We ran r²SCAN on La2CoGaO6 in R-3 and found that its theoretical density is 7.34 g cm⁻³, its formation energy ΔE$_{cp}$ relative to the most competing phases is 2 meV atom⁻¹ and its cohesive energy E$_c$ is 5.99 eV per atom.

We ran AMSET without the carriers' screening of phonons (r2SCAN's bands fitted to HSE06's, with spin-orbit coupling) on Zn2Sn2Sb3P in C2 and found that its Seebeck coefficient calculated with AMSET at 600 K and a hole concentration of 10¹⁹ cm⁻³ is 283 μV K⁻¹, its 1/τ$_{POP}$ (holes, pure crystal, 600 K) is 15.4 per ps, its fraction of hole scattering due to polar phonons in the pure crystal at 600 K is 79 % and its AMSET electrical conductivity at 600 K for a hole concentration of 10¹⁹ cm⁻³ is 287 S/cm.